Computed values

When Ba2MnPuS5 (space group Cmc2_1) is calculated with r2SCAN+rVV10, the a-axis electron effective mass is 37 m₀ and the electron mass parallel to the c-axis is 47 m₀.
We ran r2SCAN+rVV10 on MgH4S2I2 (space group Cmm2) and found that its a-axis electron effective mass is 0.77 m₀, its me*[010] is 1.0 m₀ and its electron mass parallel to the c-axis is 1.4 m₀.
We ran r2SCAN meta-GGA on Pr4N2Se3 (space group C2/c) and found that its effective mass mn* for electrons 26° away from [101] is 0.58 m₀, its effective mass mn* for electrons 11° away from [10−1] is 0.73 m₀ and its me*[010] is 2.7 m₀.
When Cs3NbF6 (space group P-1) is calculated with r2SCAN meta-GGA, the effective mass mn* for electrons 2° away from [1−10] is 33 m₀.
When Li4ZnNpO6 (space group C2) is calculated with r2SCAN meta-GGA, the me*[010] is 5.8 m₀, the CB effective mass me* at 2° from the a* direction is 9.9 m₀ and the me* at 2° from c is 14 m₀.
When Li2Mo4O13 (space group P-1) is calculated with r2SCAN meta-GGA, the me*[010] is 2.3 m₀ and the electron effective mass along a direction 4° from [100] is 9.5 m₀.
We ran r2SCAN+rVV10 on C14H10MnN6Ni (space group C2/m) and found that its me*[010] is 1.9 m₀, its me* at 7° from c is 2.1 m₀ and its CB effective mass me* at 7° from the a* direction is 9.4 m₀.
When Na4LiV3O8 (space group C2/m) is calculated with r2SCAN+U, the a-axis electron effective mass is 12 m₀ and the me*[010] is 20 m₀.
When BaTiNb2O8 (space group C2/m) is calculated with r2SCAN meta-GGA, the me*[010] is 0.85 m₀, the a-axis electron effective mass is 1.7 m₀ and the electron mass parallel to the c-axis is 12 m₀.
We ran r2SCAN+rVV10 on Ca6Se5 (space group C2/m) and found that its effective mass mn* for electrons 13° away from [10−1] is 0.57 m₀, its effective mass mn* for electrons 13° away from [101] is 0.59 m₀ and its me*[010] is 0.66 m₀.
We ran r2SCAN meta-GGA on Ba2CaWO6 (space group C2/m) and found that its me*[010] is 0.81 m₀, its me* at 4° from c is 0.83 m₀ and its CB effective mass me* at 4° from the a* direction is 1.1 m₀.
We ran r2SCAN meta-GGA on SrCu2(SeO3)2Cl2 (space group P21) and found that its a-axis electron effective mass is 3.0 m₀ and its me*[010] is 4.6 m₀.
We ran r2SCAN+rVV10 on Cs4CeY3S8 (space group R-3m) and found that its ab-plane effective electron mass is 0.53 m₀ and its electron mass parallel to the c-axis is 0.62 m₀.
We ran r2SCAN meta-GGA on K3NpMo2O10 (space group P-1) and found that its a-axis electron effective mass is 15 m₀.
When CoTi(PO4)2 (space group P1) is calculated with r2SCAN+U, the effective mass mn* for electrons 7° away from [111] is 14 m₀, the effective mass mn* for electrons 15° away from [1−10] is 41 m₀ and the effective mass mn* for electrons 17° away from [01−1] is 49 m₀.
We ran r2SCAN meta-GGA on BaCa2In6O12 (space group P-6) and found that its ab-plane effective electron mass is 0.29 m₀ and its electron mass parallel to the c-axis is 0.26 m₀.